According to PBE, the tetragonal LaNiBN (100) surface (#129) (7.4 Å thick film) has a work function φ of 2.9 eV.